Calculated properties

Task: estimate the B2GP-PLYP-D3(BJ)//ωB97X-D3(BJ) result for the gas-phase dissociation TMCTS → C4H15O4Si4 (SMILES C[Si]1O[SiH](C)O[SiH](C)O[SiH](C)O1) + H (parent molecule: 2,4,6,8-tetramethylcyclotetrasiloxane) (remark: not checked against measurements).
Answer: bond dissociation energy (BDE) at 0 K 3.96 eV